r²SCAN run on potassium aluminate (KAlO2) (Pbca, orthorhombic), (001) in-plane biaxial strain of +0.8% finished: longest O bond length in the first coordination shell = 1.765 Å, out-of-plane strain normal to (001) = -0.716 %
r²SCAN run on CaIn2Se4 (P-42m, tetragonal) (remark: without LO-TO splitting) finished: maximum zone-center phonon frequency (no LO-TO splitting) = 226 1/cm
TASK run on Ba4PbSeI2 (P2/m, monoclinic) (remark: doubtful) finished: hole effective mass mh* harmonically averaged over directions = 0.563 mₑ
SevenNet-l3i5 (machine-learned potential) run on W3ReO12 (I4mm, tetragonal) (remark: doubtful) finished: Voigt–Reuss–Hill shear modulus = 114.7 GPa, Hill-averaged Young's modulus = 295.1 GPa, elastic modulus C11 = 601.9 GPa, elastic modulus C12 = 43.73 GPa, elastic modulus C13 = 44.24 GPa, elastic modulus C33 = 599.7 GPa
PBEsol+DMFT run on rhodium (Rh), (110) in-plane biaxial strain of -1% finished: maximum PM-phase persistent d-shell moment = 0.132 μB, maximum short-time (τ = 0) d-shell moment = 1.322 μB, effective mass enhancement = 1.224
PET-MAD-S 1.6 (machine-learned potential) run on InGaAl8As4Sb6 (Pm) finished: formation energy = -0.3 eV atom⁻¹
r²SCAN run on NbCo6Mo (P4/mmm, tetragonal) finished: average DOS within approximately ±0.2 eV of the Fermi level = 0.874 states/eV per atom, near-EF spin polarization = -53.61 %, max. atomic spin moment ms = 1.609 μB
r2SCAN+D3(BJ) run on W3S2Se2Te2 (P3m1, trigonal), P3m1 ordering, 0% unlike pairs finished: cell parameter a = 3.322 Å, cell parameter along the c axis = 20.46 Å, theoretical density = 8.738 g/cc, average nearest-neighbor distance = 2.556 Å
r²SCAN run on Si2CN4 (Aea2, orthorhombic), under uniaxial strain of -1% in the [010] direction finished: calculated Eg (direct) = 4.987 eV
r²SCAN run on Co5AgCu (I4mm, tetragonal) (remark: doubtful: it includes the strain energy of another functional's geometry) finished: formation energy = 0.2 eV atom⁻¹
LDA run on Cu2CdSiSe2Te2 (Fmm2, orthorhombic), (100) in-plane biaxial strain of -1.5% (remark: doubtful: the gap is so narrow that the bands may be crossed or inverted) finished: calculated energy gap = 0.1 eV
HSE06 run on MoTi3S4Se4 (P3m1, trigonal), in the MoSn3S4Se4 lattice finished: calculated energy gap = 0.0 eV
r²SCAN run on Y3AlO6 (R-3, rhombohedral), at 9 gigapascals finished: enthalpy difference with respect to the R3 structure = -59.54 meV atom⁻¹
optB88-vdW run on InAsSSe2 (P3m1, trigonal) (remark: doubtful) finished: hole effective mass mh* harmonically averaged over directions = 0.603 mₑ
SevenNet-0 (machine-learned potential) run on Ta2Co2AlSb (I-42d, tetragonal) finished: B0 = 170 GPa
HSE06+D3(BJ) run on InGaSeTe (P-6m2, hexagonal) finished: average volume per atom = 28 Å³ per atom
G0W0+BSE run on C6H10O3 (P32, trigonal), at 8 gigapascals finished: exciton binding energy (lowest direct state) = 2.376 eV, energy of the first bright exciton = 6.354 eV, BSE refractive index at 589 nm = 1.699
HSE06 run on SrPtSn (P213, cubic) finished: average DOS within approximately ±0.4 eV of the Fermi level = 0.282 states/eV per atom
SevenNet-l3i5 (machine-learned potential) run on Hf2Fe2Zn (Immm, orthorhombic) finished: lowest zone-center optical phonon frequency (negative if imaginary) = 94.69 1/cm
HSE06 run on Ca2B2SiO7 (P-421m) finished: calculated energy gap = 7.7 eV
LDA run on cesium dichlorobromide (CsBrCl2) (P63/mmc, hexagonal), (0001) in-plane biaxial strain of +3% (remark: doubtful) finished: hole effective mass mh* harmonically averaged over directions = 2.415 mₑ
PBEsol run on KYIn2Cl6 (R3, rhombohedral) finished: lowest zone-center optical phonon frequency (negative if imaginary) = 45.43 1/cm
MS-PBEl run on TiMoTaC3 (C2/c, monoclinic) (remark: doubtful: it includes the strain energy of another functional's geometry) finished: configurational energy (Imm2 ordering taken as zero) = -0.463 meV atom⁻¹
PBEsol run on U3ReO12 (Im-3m, cubic), (110) in-plane biaxial strain of +2.25% finished: average volume per atom = 17 Å³ per atom